Calculated properties

r2SCAN+rVV10 shifted to the HSE06 gap predicts that Li2ThTe3 (C2/m) has a refractive index at long wavelengths of 2.79, an electronic permittivity of 7.81, a refractive index at 589 nm of 3.25, a birefringence at long wavelengths of 0.077, a birefringence at 589 nm of 0.108 and an onset of direct absorption at 1 per μm of 2.36 eV. r2SCAN+rVV10 shifted to the HSE06 gap gives Rb₃Cu₃As₂ (R3̄m) a refractive index at long wavelengths of 2.58, an electronic permittivity of 6.68, a refractive index at 589 nm of 3.14, a birefringence at long wavelengths of 0.139, a birefringence at 589 nm of 0.460 and an onset of direct absorption at 1 per μm of 2.21 eV. r2SCAN shifted to the HSE06 gap gives Ba₂Fe₂OS₂F₂ (I4/mmm) a refractive index at long wavelengths of 2.06, an electronic permittivity of 4.26, a refractive index at 589 nm of 2.13, a birefringence at long wavelengths of 0.143, a birefringence at 589 nm of 0.180 and a Abbe number of 21. r2SCAN+rVV10 shifted to the HSE06 gap gives Re₂OF₈ (C2/m) a refractive index at long wavelengths of 2.89, an electronic permittivity of 8.33, a birefringence at long wavelengths of 2.358, a birefringence at 589 nm of 0.553, an onset of direct absorption at 1 per μm of 1.02 eV and a calculated onset above band gap of 0.00 eV. r2SCAN+rVV10 shifted to the HSE06 gap gives RbSCN (Pnma) a refractive index at long wavelengths of 1.64, an electronic permittivity of 2.69, a refractive index at 589 nm of 1.67, a birefringence at long wavelengths of 0.263, a birefringence at 589 nm of 0.292 and a Abbe number of 28. r2SCAN shifted to the HSE06 gap gives Pb3UO6 (Pnma) a refractive index at long wavelengths of 2.26, an electronic permittivity of 5.12, a refractive index at 589 nm of 2.36, a birefringence at long wavelengths of 0.092, a birefringence at 589 nm of 0.107 and a Abbe number of 18. r2SCAN+U shifted to the HSE06 gap predicts that SrCoPaO₅ (C2/c) has a refractive index at long wavelengths of 1.99, an electronic permittivity of 3.95, a refractive index at 589 nm of 2.06, a birefringence at long wavelengths of 0.077, a birefringence at 589 nm of 0.084 and a Abbe number of 18. r2SCAN+rVV10 shifted to the HSE06 gap predicts that Rb₄ScSbCl₁₂ (P4/mmm) has a refractive index at long wavelengths of 1.78, an electronic permittivity of 3.18, a refractive index at 589 nm of 1.86, a birefringence at long wavelengths of 0.018, a birefringence at 589 nm of 0.037 and an onset of direct absorption at 1 per μm of 2.43 eV. r2SCAN+rVV10 shifted to the HSE06 gap predicts that Rb₂LiSrBr₅ (Cmc2₁) has a refractive index at long wavelengths of 1.69, an electronic permittivity of 2.86, a refractive index at 589 nm of 1.72, a birefringence at long wavelengths of 0.014, a birefringence at 589 nm of 0.014 and a Abbe number of 38. r2SCAN+rVV10 shifted to the HSE06 gap predicts that CaYBiSe₄ (P2/m) has a refractive index at long wavelengths of 2.77, an electronic permittivity of 7.68, a refractive index at 589 nm of 3.05, a birefringence at long wavelengths of 0.173, a birefringence at 589 nm of 0.274 and an onset of direct absorption at 1 per μm of 2.77 eV. r2SCAN+rVV10 shifted to the HSE06 gap gives GdBiSe3 (R3m) a refractive index at long wavelengths of 3.20, an electronic permittivity of 10.2, a refractive index at 589 nm of 3.97, a birefringence at long wavelengths of 0.214, a birefringence at 589 nm of 0.559 and an onset of direct absorption at 1 per μm of 1.70 eV. r2SCAN+rVV10 shifted to the HSE06 gap predicts that C₁₉H₉F₆O₃P (R3̄c) has a refractive index at long wavelengths of 1.88, an electronic permittivity of 3.55, a refractive index at 589 nm of 2.04, a birefringence at long wavelengths of 0.592, a birefringence at 589 nm of 0.786 and an onset of direct absorption at 1 per μm of 2.57 eV. r2SCAN+rVV10 shifted to the HSE06 gap predicts that C₁₂H₉Cl₄NO₂ (P1̄) has a refractive index at long wavelengths of 1.83, an electronic permittivity of 3.34, a refractive index at 589 nm of 1.89, a birefringence at long wavelengths of 0.445, a birefringence at 589 nm of 0.513 and a Abbe number of 16. r2SCAN+rVV10 shifted to the HSE06 gap gives C₆H₆AgClN₄O₄ (P1̄) a refractive index at long wavelengths of 1.76, an electronic permittivity of 3.09, a refractive index at 589 nm of 1.79, a birefringence at long wavelengths of 0.294, a birefringence at 589 nm of 0.324 and a Abbe number of 31. r2SCAN+rVV10 shifted to the HSE06 gap predicts that DyBr₃ (C2/m) has a refractive index at long wavelengths of 1.87, an electronic permittivity of 3.49, a refractive index at 589 nm of 1.91, a birefringence at long wavelengths of 0.029, a birefringence at 589 nm of 0.033 and a Abbe number of 28. r2SCAN+rVV10 shifted to the HSE06 gap gives PbAmI4 (C2/m) a refractive index at long wavelengths of 2.24, an electronic permittivity of 5.04, a refractive index at 589 nm of 2.50, a birefringence at long wavelengths of 0.113, a birefringence at 589 nm of 0.400 and an onset of direct absorption at 1 per μm of 2.19 eV.